Calculated properties

Crystal; Space group; System; Method; Remark; Result
rhombohedral yttrium oxide fluoride; R3̄m; As substituting for O, growth conditions chosen to minimise the dopant's formation energy, chemical potentials of 0 eV (As) and -4.19 eV (O) referenced to the elements; r2SCAN with HSE06 band edges; not checked against measurements; "E_f(q = +3, E_F = E_VBM) -3.81 eV; E_f(q = +2, E_F = E_VBM) -0.40 eV; E_f(q = +1, E_F = E_VBM) 2.19 eV; E_f(q = 0, E_F = E_VBM) 5.36 eV; E_f(q = -1, E_F = E_VBM) 8.74 eV; formation energy for E_F in the middle of the band gap 5.36 eV"
diamond(100)-(2×1):H, one H on each dimer atom; -; etch step (*C)2(*CH)CH + F2(g) → (*C)2CHF + *CHF (F2 breaking the C-C dimer bond), lateral cell area of 1.01 nm²; r2SCAN+rVV10; -; ZPE(product) − ZPE(separated reactants) 0.18 eV
Si(100)-2×1 surface saturated with H–Si–Si–NH₂ dimers, all oriented the same way within a row; -; "surface N atom (bonded to 2 H and Si, and to Al of the adsorbate; donating an H bond to N; level with the adsorbate-free surface's top heavy atom) beside intact adsorbed AlMe2(OiPr), 0.85 nm⁻² coverage"; HSE06 ΔSCF on r2SCAN+rVV10 geometries; its lab check passed, but had no case like this; N 1s binding energy (referenced to the vacuum level of the adsorbate-free surface, calibrated to one measured line) 403.38 eV
a parallel bilayer of MgBr2 on GaSe midway between AbbA BcA and AbbA CaB stacking; -; sites lettered from the bottom, anions in capitals, strained to a common lattice; HSE06-D3(BJ) on r2SCAN+rVV10 geometries; "not checked against measurements; sensitive to the layer spacing, which this method didn't relax"; stacking energy ΔE referenced to AbbA BcA 16.08 meV per unit cell
indium zinc oxide (amorphous, 2 In per 1 Zn); -; "In atom (with a share of the trapped electrons; neighbours O at 2.13, 2.18, 2.20 and 2.23 Å; nearest metal In at 2.85 Å; 1.86 Å from the defect) at an O vacancy holding one H (charge -1; as H on metal; the missing O was bonded to 3 In; nearest metals In at 1.9 Å, In at 2.0 Å, In at 2.7 Å, Zn at 3.0 Å and Zn at 3.1 Å)"; HSE06 ΔSCF on r2SCAN geometries; "not checked against measurements; a learned potential made the glass; it may ionize in a larger cell; metals trap two of the electrons, and in HSE06 such forms are almost never as stable as charge +1; without the cell's charged background, about 0.2 eV higher per unit of positive charge"; ΔE_B(In 3d) with respect to the pristine-film In average -0.45 eV
monoclinic diarsenic triselenide; -; Sc substituting for As, site 4e (3 × Se, mean bond length 2.42 Å); r2SCAN+rVV10 with HSE06 band edges; -; "zero-phonon line for hole capture in charge state -1 1.71 eV; reorganisation energy λ for hole capture by a centre of charge -1 0.54 eV; mean energy of the phonons coupled to hole capture by a centre of charge -1 13 meV; Huang–Rhys factor S (lower bound, hole capture, q = -1) 40.7; classical activation barrier to radiationless hole capture at a centre of charge -1 0.65 eV; full width at half maximum of the emission band at 300 K for hole capture at charge -1 0.40 eV"
the gas-phase protolysis Al(N(CH3)2)3 + N2H4 → Al(N(CH3)2)2(NH2NH) + HN(CH3)2; -; -; transition-state theory with Eckart tunneling on PW6B95-D3(BJ)//ωB97X-D3(BJ); "the same calculation in ωB97M-V missed its lab check on rates; a lower saddle may exist; overstated, as the saddle lies below the reactants"; "base-10 logarithm of the limiting high-pressure rate constant k_∞ in cm³ molecule⁻¹ s⁻¹ at 100 °C -12.0; base-10 logarithm of the limiting high-pressure rate constant k_∞ in cm³ molecule⁻¹ s⁻¹ at 200 °C -12.4; base-10 logarithm of the limiting high-pressure rate constant k_∞ in cm³ molecule⁻¹ s⁻¹ at 300 °C -12.7; base-10 logarithm of the limiting high-pressure rate constant k_∞ in cm³ molecule⁻¹ s⁻¹ at 400 °C -12.8"
Si3N4 on the polar faces of Al0.25Ga0.75N; -; "Ga atom (bonded to 3 N at 1.96 to 1.98 Å; 1.9 Å from the defect's centre; 5.8 Å into the Al0.25Ga0.75N from the interface at the metal face (0001) of Al0.25Ga0.75N) at an N vacancy (charge +1; 5.8 Å into the Al0.25Ga0.75N from the interface at the N face (000-1) of Al0.25Ga0.75N) in a stack"; PBEsol ΔSCF on HSE06 geometries; "atoms' shifts narrowly missed their lab check; one small model of the interface"; "Ga 2p core-level shift relative to the mean binding energy inside defect-free Al₀.₂₅Ga₀.₇₅N 0.28 eV; Ga 2p ΔBE (initial-state part, ref. mean BE inside Al₀.₂₅Ga₀.₇₅N without the defect) 0.63 eV; screening part of ΔBE(Ga 2p) vs. avg. BE inside defect-free Al₀.₂₅Ga₀.₇₅N -0.35 eV"